Simulation summary

Within r²SCAN, BaLaZnRuO6 (space group I-4) is found to have a largest spin moment within a sphere of 1.55 μB.
Fe2HfAl (space group P4/mmm) was studied in r²SCAN, where its largest spin moment within a sphere equals 2.12 μB and its best other order less best altermagnet equals -70 meV per magnetic atom.
Within r²SCAN+U+rVV10, Co2PoO3Cl2 (space group P21/m) is found to have a largest spin moment within a sphere of 2.56 μB and a best other order less best altermagnet of -9.4 meV per magnetic atom.
Within r²SCAN+U, KGeWO5 (space group C2/c) is found to have a largest spin moment within a sphere of 0.44 μB and a best other order less best altermagnet of -15 meV per magnetic atom.
LiAc2TcO6 (space group P21/c) was studied in r²SCAN, where its largest spin moment within a sphere equals 1.06 μB and its best other order less best altermagnet equals -26 meV per magnetic atom.
Within r²SCAN+U, AlCrW2O8 (space group P2/c) is found to have a largest spin moment within a sphere of 2.44 μB and a best other order less best altermagnet of -12 meV per magnetic atom.
FeMoO4F (space group C2/c) was studied in r²SCAN+U, where its largest spin moment within a sphere equals 4.03 μB and its best other order less best altermagnet equals -1.1 meV per magnetic atom.
Within r²SCAN+rVV10, Ra2CuUS5 (space group Cmc21) is found to have a largest spin moment within a sphere of 1.24 μB and a best other order less best altermagnet of -4.3 meV per magnetic atom.